gas-phase reaction ZnH(OEt) → Zn(OEt) + H
functional: a collision-limit estimate on r²SCAN-D4//PBE0-D3(BJ)
remark: not checked against measurements
log10 of an upper bound on the high-pressure rate constant in s⁻¹ (200 °C): -20.1
log10 of an upper bound on the high-pressure rate constant in s⁻¹ (300 °C): -13.7
log10 of an upper bound on the high-pressure rate constant in s⁻¹ (400 °C): -9.2

the product complex of the gas-phase abstraction IrCl3 + SiH3 → IrCl2 + SiH3Cl, quartet
functional: r²SCAN-D4//ωB97X-D3(BJ)
remark: not checked against measurements; strong spin-orbit coupling is left out
enthalpy at 298 K relative to the separated reactants: -203.9 kJ/mol

gas-phase dissociation SiMe2Br → SiMeBr + CH3
functional: CCSD(T)//ωB97X-D3(BJ)
remark: not checked against measurements
bond dissociation energy at 0 K: 2.35 eV

gaseous CoCl2(SMe2), name: dichloro(dimethyl sulfide)cobalt
functional: PBE0-D3(BJ)//ωB97X-D3(BJ)
remark: not checked against measurements; a ground state's spin is unsure
adiabatic ionization energy: 8.75 eV

clean ruthenium (0001) surface, reaction MoCl5 → MoCl5* (between the inhibitors) at a full inhibitor layer of acetylacetone (enol) (bound by Hacac → C5H7O2* + ½ H2; 2.5 per nm²), 1.57 nm² supercell, gas pressure 10 Pa
functional: transition-state theory on optB88-vdW//r²SCAN+rVV10
remark: not checked against measurements; from a constrained structure, not a true saddle; its electronic state is in doubt; the adsorbed precursor is ionized, so this holds only at about one per cell; the inhibitors move aside, over an unknown barrier; the top may be a constrained point on the way into the layer; with estimated vibrations
log10 of the net rate per site in s⁻¹, ignoring competing reactions (250 °C): 4.1
log10 of the net rate per site in s⁻¹, ignoring competing reactions (400 °C): 4.1
log10 of the net rate per site in s⁻¹, ignoring competing reactions (550 °C): 4.0

Ta in Im-3m, free-standing (110) slab, 0.94 nm thick,, 4 ML, T = 300 K, I ∥ [1-1-1]
functional: RPBE on rescaled r²SCAN geometries
remark: not checked against measurements
ballistic conductance per width (Fermi level shifted by -0.2 eV): 18.3 G₀/nm
ballistic conductance per width (Fermi level shifted by -0.1 eV): 16.5 G₀/nm
ballistic conductance per width (Fermi level shifted by +0.1 eV): 15.5 G₀/nm
ballistic conductance per width (Fermi level shifted by +0.2 eV): 14.7 G₀/nm

Al₃Sc in Pm-3m, antisite–interstitial pair (Sc_Al + Al_i), most stable of the geometries considered
functional: RPBE + dilute-defect thermodynamics with r²SCAN vibrations
remark: not checked against measurements
log10 of the equilibrium concentration per lattice site at 400 °C (stoichiometric crystal): -24.5
log10 of the equilibrium concentration per lattice site at 400 °C (0.2 at.% excess Al): -30.2
log10 of the equilibrium concentration per lattice site at 400 °C (0.2 at.% excess Sc): -19.0

beta-SrSi₂ in I4₁/amd, r2SCAN-relaxed structure
functional: PBEsol
mean Fermi velocity: 6.26 ×10⁵ m/s

outward O diffusion step at the NiSi(111) surface terminated by Ni and Si, axes b < a < c, the most weakly bound atom of an adsorbed layer of 5.2 O atoms/nm² (4 per cell), with the others left on the surface, from its most stable site up to 2.15 Å deep to that on the surface
functional: rev-vdW-DF2
remark: not checked against measurements; the layer reconstructs the surface, and other reconstructions may be lower; rough, as the saddle is mainly a motion of other atoms; the saddle leads to a state with a displaced host atom
zero-point correction to the barrier: -0.04 eV
rate prefactor (300 °C): 1.2e+13 s⁻¹

an isolated pair of neutral Mn and Pt atoms, lowest electronic state found, relative to the separate atoms
functional: scalar-relativistic ωB97M-V
remark: not checked against measurements
interaction energy (0.3 Å apart): 10698.0 eV
interaction energy (0.35 Å apart): 7097.9 eV
interaction energy (0.4 Å apart): 4813.7 eV
interaction energy (0.45 Å apart): 3371.1 eV
interaction energy (0.5 Å apart): 2428.3 eV
interaction energy (0.6 Å apart): 1320.3 eV

polar orthorhombic (Pca21) Hf0.25Zr0.75O2 with Ge on 6.25% of the cation sites, stress-free, one quasi-random Zr23Hf7Ge2O64 cell, uniform polarization reversal with the polar and spacer layers swapping roles
functional: PBEsol
remark: not checked against measurements; another path to the same state is lower
switching barrier: 59.7 meV per formula unit

amorphous InGaZnO4 (cooled at 3 K/ps), In atom (with a share of the trapped electrons; neighbours O at 2.17, 2.25, 2.26, 2.26 and 2.63 Å; nearest metal Ga at 2.62 Å; 1.76 Å from the defect) at an O vacancy (charge 0; the missing O was bonded to 2 In and 1 Ga; nearest metals Ga at 1.5 Å, In at 1.8 Å, In at 2.4 Å, Zn at 3.2 Å and Zn at 3.2 Å)
functional: LAK on r²SCAN geometries
remark: such values missed their lab check, which had only other elements; a learned potential made the glass
quadrupole coupling C_Q of ¹¹⁵In: 223 MHz
field-gradient asymmetry η: 0.71

antipolar Pbca HfO₂ co-doped with 6.25% Y and 3.12% Si on the cation sublattice and charge-compensated by 1.56% vacancies on the O sublattice, relaxed lattice parameters and positions (zero stress), one Hf₂₉Y₂SiO₆₃ SQS, no configurational averaging
functional: HSE06 on r²SCAN+rVV10 geometries
remark: not checked against measurements
energy relative to the polar Pca21 phase: -2.8 meV per formula unit

the gas-phase reaction ZnI2 → ZnI + I
functional: r²SCAN-D4//PBE0-D3(BJ)
bond dissociation enthalpy at 298 K: 303.1 kJ/mol

hexagonal GaN (layered, basal planes fixed flat) with 18.8% Be cation-site occupancy and a compensating N-site vacancy fraction of 6.25%, relaxed lattice parameters and positions (zero stress), one Ga₃₉Be₉N₄₅ SQS, no configurational averaging
functional: HSE06 on r²SCAN+rVV10 geometries
remark: not checked against measurements
energy relative to the wurtzite phase: 414.1 meV per formula unit

SiO₂ glass, one HCl molecule, energetically preferred site in one glass model, centered 3.03 Å from the nearest atom of the unperturbed network, closest approach H–O at 1.90 Å
functional: r²SCAN+rVV10
remark: not checked against measurements; a learned potential made the glass
solution energy (from the free gas, negative if bound): -0.46 eV
zero-point correction to the solution energy: 0.06 eV

O-vacancy defect near the interface of an amorphous HfO₂ film on amorphous InGa₃Zn₂O₈, 1.0 Å into the amorphous HfO2 from interface 1, total charge 0, reaction: the O vacancy + H2 → 2 H on its cations
functional: r²SCAN+rVV10 + transition-state theory with a kT/h prefactor
remark: one path at one site in one model; the H2 is bound to the site; not checked against measurements
log10 of the zero-point-corrected reverse rate per second (at 125 °C): -6.4
log10 of the zero-point-corrected reverse rate per second (at 400 °C): 1.7

free pair of neutral cobalt and mercury atoms, lowest electronic state found, relative to the separated-atom limit
functional: scalar-relativistic ωB97M-V
remark: not checked against measurements
interaction energy (0.8 Å apart): 454.4 eV
interaction energy (0.9 Å apart): 277.4 eV
interaction energy (1 Å apart): 175.7 eV
interaction energy (1.1 Å apart): 113.9 eV
interaction energy (1.2 Å apart): 74.87 eV
interaction energy (1.3 Å apart): 49.66 eV

HfZrO₄ in P2₁, Zr-site Bi, alloy with an ordered atomic arrangement
functional: G0W0 from r²SCAN + r²SCAN relaxation energies
remark: spin-orbit coupling matters here, and is left out; the host's gap may be too narrow; not converged with the cell's size; not checked against measurements
transition level above valence band (+1/-1): 1.86 eV

bare Mo(110), reaction [C4H9S]* + HfCl4 → Cl* + [C4H9S]HfCl3* at a full inhibitor layer of butanethiol (bound by BuSH → C4H9S* + ½ H2; 5.9 per nm²), less one molecule per cell,, 1.54 nm² cell
functional: r²SCAN+rVV10
remark: not checked against measurements
reaction energy (from the separated reactants to the adsorbed products): -1.22 eV

the hcp Ru(0001) / 1 atomic plane of hcp Ti(0001) / hcp Ru(0001) junction, listed from the bottom up, matched at 16:13:16 surface cells, strained by up to 1.5%, each crystal's close-packed rows turned from the last one's by 14° then 14°
functional: r²SCAN + Landauer transport
remark: this method missed its lab check on sharp joins of pure metals; an idealized interface
specific resistance: 0.872 fΩ m²
mean electron reflection probability: 59.5 %
Landauer conductance per area: 0.6818 ×10¹⁵ S/m²

gaseous SiF(NH2)2, name: diamidofluorosilicon
functional: ωB97M-V//ωB97X-D3(BJ)
root-mean-square radius of the extra electron's orbital in the relaxed anion: 1.8 Å

otherwise H-passivated 4H-SiC(000-1) surface with bilayer-high steps, reaction GeH4(g) → GeH3* + H* (dissociative adsorption; GeH3 goes to the C atom and H to the Si atom) at an atom of a step's edge and a top atom bonded to it (bare Si and bare C), in-plane supercell area 2.62 nm²
functional: r²SCAN+rVV10
Ge-C distance at the transition state (a bond that the reaction forms): 2.71 Å
H-Si distance at the transition state (a bond that the reaction forms): 1.69 Å
Ge-H distance at the transition state (a bond that the reaction breaks): 1.72 Å
lower bound on the transition state's imaginary frequency: 199 cm-1

Co in Fm-3m, bound vacancy–carbon pair, FM
functional: PBEsol on rescaled RPBE geometries
remark: not checked against measurements
log10 of the vacancies per host atom needed to trap half of the C (100 °C): -3.2
log10 of the vacancies per host atom needed to trap half of the C (400 °C): -2.2
log10 of the vacancies per host atom needed to trap half of the C (800 °C): -1.7

Ir in Fm-3m, Ir-site Pb at the (111) ISF
functional: PBEsol on r²SCAN geometries
remark: not checked against measurements
segregation energy (on the site nearest the fault plane, negative if bound): -0.280 eV

a free-standing (100) film of 6 cation layers cut from polar orthorhombic (Pca21) ZrO2, polar axis c, with 1 × (3 O replaced by 2 N) on each face per 26 Å² cell
functional: r²SCAN+rVV10
remark: not checked against measurements
mean bond length in cation layer 1 (counted from the face with the higher vacuum level): 2.072 Å
mean bond length in cation layer 2 (counted from the face with the higher vacuum level): 2.135 Å
mean bond length in cation layer 3 (counted from the face with the higher vacuum level): 2.149 Å
mean bond length in cation layer 4 (counted from the face with the higher vacuum level): 2.149 Å
mean bond length in cation layer 5 (counted from the face with the higher vacuum level): 2.135 Å
mean bond length in cation layer 6 (counted from the face with the higher vacuum level): 2.072 Å

bcc Mo(110) / bcc W(110) junction, the lowest in energy of 3 small samples, listed from the bottom up, strained by up to 0.3%, close-packed rows parallel, with about 25% of the atoms exchanged at random between the two interfacial planes
functional: r²SCAN + Landauer transport
remark: this method missed its lab check on sharp joins of pure metals; the mixing is imposed, and needn't be stable
specific resistance: 0.287 fΩ m²
mean electron reflection probability (incident from the lower Mo): 35.3 %
mean electron reflection probability (incident from the upper W): 7.59 %
Landauer conductance per area: 0.7464 ×10¹⁵ S/m²

bare (10-10) face of GaN with −3.0% strain parallel to the surface, neutral In atom on Ga's site, in-plane supercell area 1.24 nm²
functional: rev-vdW-DF2//r²SCAN+rVV10
remark: r2SCAN+rVV10 missed its lab check
segregation energy from the sixth atomic layer to the top atomic layer (negative if favourable): -0.52 eV
segregation energy from the sixth atomic layer to the second atomic layer (negative if favourable): 0.00 eV
segregation energy from the sixth atomic layer to the third atomic layer (negative if favourable): -0.12 eV
segregation energy from the sixth atomic layer to the fourth atomic layer (negative if favourable): -0.01 eV

one Al atom on free-standing pristine graphene, at 2% biaxial tension, where the atom settles on the sheet
functional: r²SCAN+rVV10
remark: this method missed its lab check
distance from the sheet's mid-plane: 2.09 Å

amorphous Si₃N₄ bearing 4.3 NH₂ and 4.3 NH nm⁻² compared with amorphous SiO₂ bearing 4.1 OH nm⁻², initial uptake of tricarbonyl(trimethylenemethane)ruthenium with no inhibitor, precursor partial pressure 10 Pa
functional: transition-state theory on HSE06-D3(BJ)//r²SCAN+rVV10 (no better than guessing on published processes)
remark: r2SCAN+rVV10 missed its lab check on sticking probabilities; first steps on ideal surfaces, not a film's selectivity; one patch of a glass that a learned potential made; the limits are for a further step that takes 1 s or no time; the reference surface relaxed to a lower form; the slab has a lower form; this approach missed its lab check on selectivity
lower limit of log10 of the uptake rate on Si3N4 over that on SiO2 (150 °C): -5.6
lower limit of log10 of the uptake rate on Si3N4 over that on SiO2 (250 °C): -6.3
lower limit of log10 of the uptake rate on Si3N4 over that on SiO2 (350 °C): -5.0
upper limit of log10 of the uptake rate on Si3N4 over that on SiO2 (150 °C): -2.3
upper limit of log10 of the uptake rate on Si3N4 over that on SiO2 (250 °C): 0.5
upper limit of log10 of the uptake rate on Si3N4 over that on SiO2 (350 °C): 2.7

Si₀.₅Ge₀.₅(100)(2×1) with one H at each end of every dimer, after taking up 0.8 × 10¹⁴ HCl/cm², recoil ejection of SiH2 from the surface, SiH₂ recoiling as a unit along the outward normal, bound to the surface by 2 Si–Si bonds, its Si initially 1.84 Å below the uppermost atom, 1.22 nm² supercell at 0 K
functional: r²SCAN
remark: not checked against measurements
frozen-atom removal energy (to take neutral SiH2 far away with every atom frozen): 5.13 eV

V_O in a-In-Ga-Zn-O (In:Ga:Zn = 2:1:3), number of atoms: 162, sample index: 2
functional: HISS + transition-state theory with r²SCAN prefactors
remark: a learned potential made the glass; not checked against measurements; corrected for the glass's own relaxation
log10 of the defect's diffusivity in cm²/s (charge +2, at 100 °C): -13.6
log10 of the defect's diffusivity in cm²/s (charge +2, at 200 °C): -10.8
log10 of the defect's diffusivity in cm²/s (charge +2, at 300 °C): -9.0
log10 of the defect's diffusivity in cm²/s (charge +2, at 400 °C): -7.7